First-principles data

Q: What does the RPA on the volume (on PBEsol's orbitals) give for B1 barium monoxide?
A: The V0 (RPA) is 21.23 A^3/atom.

Task: estimate the r²SCAN+rVV10 result for FePS4 in P21/m.
Answer: enthalpy of formation -0.35 eV atom⁻¹

Q: What does r²SCAN+rVV10 give for SnIrS in Pca21?
A: The crystal density is 10.23 g/cc, the cohesive energy per atom is 5.09 eV atom⁻¹ and the DOS(EF) is 0.48 per eV per atom.

Q: What does PBE give for Li6BeSi2 in P3m1?
A: The enthalpy of formation is -0.20 eV atom⁻¹.

Q: What does r2SCAN give for Pd5In4 in P-3m1?
A: The calculated Eg is 0.00 eV.

Task: estimate the r²SCAN+rVV10 result for CrVO5 in Pmn21.
Answer: enthalpy of formation -2.19 eV atom⁻¹

Task: estimate the r2SCAN result for LiNdSeS in R3m.
Answer: modulus of rigidity (G) 19 GPa and E 49 GPa

Task: estimate the r2SCAN result for LaZnGe2 in Cmcm.
Answer: enthalpy of formation -0.60 eV atom⁻¹

Task: estimate the DD-r²SCANH with spin-orbit coupling result for MgZnBe2Se4 in I-4.
Answer: calculated Eg 4.06 eV

Task: estimate the r2SCAN result for LaPtSb in F-43m.
Answer: enthalpy of formation -1.30 eV atom⁻¹

Q: What does r²SCAN+rVV10 give for Al3SbSe4 in Pnma?
A: The relative mass loss Δm/m0 for the first Se removal step is 15.2 %.

Q: What does HSE06 give for Rb2O3(ClO4) in Amm2?
A: The calculated minimum vertical gap between the valence and conduction bands is 4.28 eV and the crystal density is 2.81 g/cc.